DFT results

Q: What does r2SCAN on HSE06 geometries give for a zinc substitutional on zirconium (Zn(Zr)) in baddeleyite (ZrO2) (charge -1, spin 1/2, about C1 symmetry, nucleus: Zr with 7 O at 2.06 to 2.28 Å, 2.13 Å from the atom with the most spin) (remark: this charge is never the stable one; the isotropic part lacks core polarization; in a test radical the isotropic part was over 25% off the all-electron value)?
A: The axial hyperfine parameter b of ⁹¹Zr (defined by A∥ = a + 2b) is 0.52 MHz.